MACE-MPA-0 (machine-learned potential) predicts that PtPdSi2 [#26] (remark: without LO-TO splitting) has a highest phonon wavenumber at q = 0 (without LO–TO splitting) of 348 1/cm.
hybrid DFT (HSE06) gives a two-dimensional crystal of MnP2SnSe4S2 (remark: doubtful: it includes the strain energy of another functional's geometry) a ΔE_mix vs. isostructural 2D MnP2SnS6 and 2D MnP2SnSe6 of 1.167 meV/atom.
DFT-PBEsol gives Mo2Re [#69] a D(E) averaged from about 0.2 eV below to about 0.2 eV above EF of 0.881 states/eV per atom and a Fermi-surface average of vF of 6.519 10⁵ m/s.
DFT-PBEsol predicts that Se substituting for Sb (4-fold site) in B2AlAsSb2 [P3m1] (1 in 8) has a calculated energy separation between the highest filled and lowest empty states of 0.000 eV.
PBE+D4 predicts that a neutral P interstitial in Ga4Al2N3P3 [P3m1] (36-atom cell) (remark: doubtful: the moment doesn't fit the electron count, so bands are partly filled on this k-mesh) has a net spin magnetization integrated over the cell of 0.799 μB and a largest single-site spin moment (m_max) of 0.376 μB.
DFT (LDA) gives Ga substituting for Fe in Co2FeAl [Fm-3m] (1 in 8) a D(E) averaged from about 0.4 eV below to about 0.4 eV above EF of 0.573 states/eV per atom, a net spin magnetization integrated over the cell of 34.05 μB and a largest single-site spin moment (m_max) of 2.633 μB.
LDA (VWN) gives a two-dimensional crystal of ZrSeTe [#156] (number of layers: 4) a D(E) averaged from about 0.2 eV below to about 0.2 eV above EF of 0.266 states/eV per atom.
DFT (r2SCAN) gives a neutral Cu-on-Lu antisite in LuCu5 [F-43m] (24-atom cell) a D(E) averaged from about 0.4 eV below to about 0.4 eV above EF of 0.416 states/eV per atom.